First-principles data

- single Mo adatom at a close-packed step on vicinal Pt(100): r2SCAN+rVV10 (remark: this method missed its lab check on barriers; the adatom is metastable, as it's lower once it enters or rearranges the surface; it may sink or react before it hops; a lower route may have been missed; functionals disagree on its spin) activation energy for step descent via the exchange mechanism, starting at the upper edge 0.258 eV